{"compound": "TaW3", "space_group": "P2/m", "method": "DFT-PBEsol", "E_f [eV/atom]": -0.08}
{"compound": "ordered Ag2MgIn0.5Ga0.5", "space_group": "P4/mmm", "method": "DFT-HSE06", "E_f [eV/atom]": -0.17}
{"compound": "ordered In0.5Al1.5NAs", "space_group": "Cm", "method": "DFT-HSE06", "remark": "doubtful: it includes the strain energy of another functional's geometry", "E_f [eV/atom]": -0.46}
{"compound": "ZnPb3S2Se2", "space_group": "Pmm2", "method": "vdW-DF2", "E_f [eV/atom]": -0.61}
{"compound": "LaAl2B2", "space_group": "P-3m1", "method": "PET-MAD-S 1.6 (machine-learned potential)", "E_f [eV/atom]": -0.20}
{"compound": "RuNi2Al2Ge", "space_group": "I4/mmm", "method": "DFT-PBEsol", "E_f [eV/atom]": -0.52}
{"compound": "Na2Ni3Se4", "space_group": "Fmmm", "method": "WC", "remark": "doubtful: it includes the strain energy of another functional's geometry", "E_f [eV/atom]": -0.52}
{"compound": "Ag3TiF7", "space_group": "Cm", "method": "r2SCAN+D3(BJ)+SOC", "remark": "doubtful: it includes the strain energy of another functional's geometry", "E_f [eV/atom]": -2.29}
{"compound": "ordered Ga0.8Al0.2P0.4Sb0.6", "space_group": "R3m", "method": "DFT-HSE06", "remark": "doubtful: it includes the strain energy of another functional's geometry", "E_f [eV/atom]": -0.31}
{"compound": "NbRhSn half-Heusler", "method": "RPA@r2SCAN", "E_f [eV/atom]": -0.56}
{"compound": "ordered Ga0.75Al0.25P0.5Sb0.5", "space_group": "Pmm2", "method": "DFT-r2SCAN", "E_f [eV/atom]": -0.33}
{"compound": "ordered HgS0.25Se0.5Te0.25", "space_group": "R3m", "method": "AM05", "E_f [eV/atom]": -0.18}